Simulation summary

Q: What does SevenNet-0 (machine-learned potential) give for In4NPAs2 (space group R3m) (+2% uniaxial strain along [1-100], other dimensions held)?
A: The lowest optical phonon frequency at Γ (imaginary shown as negative) is 26.99 cm-1.

Q: What does HSE06 give for tetragonal NbPt2 (space group I4/mmm)?
A: The lowest optical phonon frequency at Γ (imaginary shown as negative) is 114.7 cm-1.

Q: What does r2SCAN give for BiNbO4 (space group Cmc21) (+1% biaxial strain in the (001) plane)?
A: The lowest optical phonon frequency at Γ (imaginary shown as negative) is -183.1 cm-1, the mean clamped-ion dielectric constant is 5.928 and the n∞ (orientational average) is 2.435.

Task: estimate the PBEsol result for beta-WO3 (space group Pbcn) (at 12 gigapascals).
Answer: lowest optical phonon frequency at Γ (imaginary shown as negative) -106.5 cm-1

Q: What does revPBE0 give for orthorhombic Rb2NaKH4 (space group Cmmm)?
A: The lowest optical phonon frequency at Γ (imaginary shown as negative) is -97.36 cm-1.

Task: estimate the HSE06 result for tetragonal Ba4Hf3O10 (space group I4/mmm).
Answer: lowest optical phonon frequency at Γ (imaginary shown as negative) 52.39 cm-1

Q: What does r2SCAN give for cubic ordered VW0.5Mo0.5 (space group Fm-3m)?
A: The lowest optical phonon frequency at Γ (imaginary shown as negative) is 191.1 cm-1.

Q: What does WC give for Mg2Zr2Zn (space group I4/mmm)?
A: The lowest optical phonon frequency at Γ (imaginary shown as negative) is 96.39 cm-1.

Q: What does r2SCAN give for SnGe3S2Se2 (space group R3m) (remark: doubtful: it relaxed to a cell whose proportions differ from the given one's by over 8%)?
A: The lowest optical phonon frequency at Γ (imaginary shown as negative) is 40.44 cm-1, the mean clamped-ion dielectric constant is 17.67 and the n∞ (orientational average) is 4.203.

Q: What does r2SCAN give for orthorhombic HfV3C4 (space group Pmm2)?
A: The lowest optical phonon frequency at Γ (imaginary shown as negative) is 107.2 cm-1.

Task: estimate the MACE-MPA-0 (machine-learned potential) result for monoclinic Be2Pb2BiSb3 (space group C2).
Answer: lowest optical phonon frequency at Γ (imaginary shown as negative) 41.12 cm-1

Q: What does r2SCAN give for tetragonal Co2Ni4In2BC (space group I4/mmm)?
A: The lowest optical phonon frequency at Γ (imaginary shown as negative) is 79.73 cm-1.

Q: What does SG4 give for rhombohedral Cs4BeBi2 (space group R-3m)?
A: The lowest optical phonon frequency at Γ (imaginary shown as negative) is 20.81 cm-1.

Q: What does PBEsol give for Hf2Nb2In (space group I4/mmm)?
A: The lowest optical phonon frequency at Γ (imaginary shown as negative) is 82.15 cm-1, the phonon-limited in-plane resistivity ρab at 300 K is 22.09 μΩ cm, the c-axis resistivity due to electron-phonon scattering at 300 K is 137.6 μΩ cm, the electron-phonon interaction constant lambda is 0.610 and the average distance an electron travels between collisions at 300 K is 3.589 nm.

Q: What does r2SCAN give for tetragonal Ga3P2As (space group I-4m2) ((001) in-plane biaxial strain of -2%)?
A: The lowest optical phonon frequency at Γ (imaginary shown as negative) is 88.39 cm-1.

Q: What does PBEsol give for Ga3Al2AsSb4 (space group R3m)?
A: The lowest optical phonon frequency at Γ (imaginary shown as negative) is 32.64 cm-1.